First-principles data

Q: What does rev-vdW-DF2 give for the splitting of cyclo[C(CH2)CCHCHCH] into cyclo[C(CH)CCHCHCH] and atomic hydrogen on silicon-terminated PtSi(011) (all species adsorbed, axes b < a < c)?
A: The dTS(C-H), breaking bond is 1.53 Å, the ν‡ (magnitude of the imaginary frequency, fixed slab) is 1119 1/cm, the net adsorbate charge at the transition state from Bader analysis is -1.46 e and the ZPE difference between transition state and initial state is -0.17 eV.

Q: What does CCSD(T)//ωB97X-D3(BJ) give for gaseous FeBr (name: iron monobromide) (remark: not checked against measurements)?
A: The vertical electron detachment energy of the anion is 1.76 eV.

Task: estimate the ωB97M-V/SMD//B3LYP-D4 result for the first transition state in the aqueous cleavage of the Si-O bond of Si(CH3)2F-OSiH3 (a cluster model of a low-k organosilicate) by H3PO4 (3 further explicit waters, etchant at 1 mol/L, associative path; at this point: Si-O forms).
Answer: Si-O Wiberg bond order (bond to the leaving group) 0.66, IAO charge on the central Si atom 1.72 e, intrinsic atomic orbital (IAO) charge of the departing oxygen -0.98 e and Wiberg bond index of the forming Si–O bond 0.21

Q: What does optB88-vdW//r²SCAN+rVV10 give for the reaction O-H* + MoCl5 → O-MoCl4* + HCl at a full inhibitor layer of acetylacetone (enol) (bound by Hacac + OH* → C5H7O2* + H2O; 3.6 per nm²), less one molecule per cell, on amorphous Al2O3 with 7.2 OH/nm² (slab cell with a surface area of 1.11 nm²) (remark: not checked against measurements; a product has no bond to the surface, and might desorb; a surface atom is drawn up, over an unknown barrier; one patch of a glass that a learned potential made; the slab has a lower form)?
A: The reaction energy before product desorption, relative to the separated reactants is -2.08 eV and the overall reaction energy, separated reactants to separated products is -1.66 eV.